First-principles data

At the r2SCAN+rVV10 level, Cu2InAlSeS3 in P1 shows an average volume per atom of 20.3 A^3/atom.

According to r²SCAN, ThSiN in R-3m has an average volume per atom of 19.3 A^3/atom.

According to HSE06, Ta2O5 in Pnma has a net magnetic moment μ of 0.00 Bohr magnetons per atom.

According to r²SCAN, the (11-1) facet of Tm2Ru2Sn in C2/c (remark: on (11−1), with the saddle 0.79 eV below the gas) has a r²SCAN barrier height Eb for dissociative chemisorption of gaseous N2 of 0.00 eV.

At the r²SCAN level, TlTiTe2 in P-3m1 shows a bulk modulus K of 38 GPa.

According to HSE06, K2Hg in P63/mmc has a calculated energy gap of 0.00 eV.

At the r2SCAN+rVV10 level, W2N3 in P63/mmc shows a formation enthalpy of -0.24 eV/atom.

At the r²SCAN level, ZnBeS2 in Pna21 shows an electron density-of-states effective mass of 1.64 m_0, a hole density-of-states effective mass of 1.56 m_0, a closest approach in energy of the next band to the lowest conduction band in the vicinity of the CBM of 0.00 eV, an electron effective mass in the lightest direction of 0.36 m_0, a maximum directional electron effective mass of 1.79 m_0 and an energy of the lowest opposite-spin conduction state above the conduction band minimum of 0.00 eV.

According to r2SCAN (on a learned potential's structures, which DFT didn't relax again where its forces were small, with any size correction from that potential's own relaxations), A-type La2O3 (ion: O, by: vacancy, directions: 3) has a 3D percolation barrier for vacancy-mediated O migration of 0.77 eV.

According to PET-MAD corrected by r2SCAN+U, by classical dynamics, LuBi3O6 in P21/m (element: O, temperature: 1200, vacancies: 2) has a log₁₀ of the oxygen self-diffusion coefficient (or its upper limit) from molecular dynamics with a DFT-corrected interatomic potential at 1200 K with 2% of O sites vacant of -5.30 cm²/s, a log₁₀ of the 1200 K O ionic conductivity σ (O vacancy fraction 2%, may be an upper limit) of 0.27 log₁₀ of S/cm and an Ea for O diffusion (2% O-site vacancies, DFT-corrected MLIP-MD) of 0.53 eV.

At the r2SCANh level, Be15Sn2Ge15N32 in P1 shows an average volume per atom of 9.5 A^3/atom.

According to DD-r2SCANH with spin-orbit coupling, MgIn10Se10S6 in Cm has a DD-r2SCANH minimum direct gap minus fundamental gap of 0.02 eV.

According to r2SCAN+rVV10, the (20-1) facet of monoclinic GaTe has a surface formation energy of 0.13 J/m².

At the r²SCAN level, Sc2AuN in R-3m (remark: the magnetic order is undecided) shows a net magnetic moment μ of 0.08 Bohr magnetons per atom.

According to r2SCAN+rVV10, Tm5Te8 in R-3m has an average volume per atom of 33.4 A^3/atom.

According to r²SCAN, Lu5Si5O17 in P1 has a calculated energy gap of 3.51 eV.